Computed values

formula; symmetry; case; method; DMFT spectral gap in the paramagnetic state [eV]
Co₁₄Ni; P4₂/mnm; double counting: fixed, kelvin: 600; r2SCAN+DMFT at 600 K with a fixed double counting, paramagnetic; 0.0